Computed values

Within r²SCAN, the (112̄0) face of HfTaSi (space group P6̄2m, No. 189) is found to have a surface energy of 2.48 J/m². CsGa(SeO₄)₂ (space group C2/m, No. 12) was studied in r2SCAN+rVV10, where its energy of formation equals -1.29 eV per atom. Within r²SCAN, the (221) face of NaSr₃Fe₈As₈ (space group C2/m, No. 12) is found to have an ionization potential of 3.78 eV. CaScInTeSe₆ (space group C2, No. 5) was studied in r2SCAN+rVV10, where its volume equals 27.4 Å³ per atom. Within r2SCAN+rVV10, Co₂Sb₃As (space group P2₁, No. 4) is found to have a shear modulus of 81 GPa and a Young's modulus of 199 GPa. Within r²SCAN, CoNi₅Ge₃ (space group P6₃/mcm, No. 193) is found to have an energy of formation of -0.20 eV per atom. Interstitial H in LiZr₂Ta₃N₆ (space group P6₃/mcm, No. 193) was studied in r²SCAN, where its binding energy of one added H atom equals -1.39 eV, its volume that one added H atom takes up equals 2.6 Å³ and its change of the cell's net moment with one H atom added equals 0.00 μB. NiIr₃Zn₄ (space group Im3̄m, No. 229) was studied in revTPSS, where its energy of formation equals -0.17 eV per atom. Hf₁₂Ta₅WSi₁₂ (space group P4/m, No. 83) (no spin) was studied in r²SCAN, where its energy of formation equals -0.82 eV per atom. MgCdAs₄ (space group P2₁/c, No. 14) was studied in r²SCAN, where its binding energy of a hydrogen-like donor equals 19.0 meV, its orbital radius of a hydrogen-like donor equals 31.3 Å and its static permittivity that screens a point charge equals 12.1. KBa₇Sb₃Te₃ (space group R3, No. 146) was studied in r2SCAN+rVV10, where its density equals 5.12 g/cm³, its energy above competing phases equals 15 meV/atom and its cohesive energy equals 3.92 eV/atom. Within r²SCAN, Mg at infinite dilution in YGa₂ (space group P6/mmm, No. 191) is found to have a heat of solution of Mg on Y's site of 0.24 eV, a heat of solution of Mg on Y's site at saturation of 0.60 eV, a change of volume by one atom of Mg on Y's site of -1.4 Å³ and a binding energy of Mg on Y's site with a vacancy of 0.22 eV.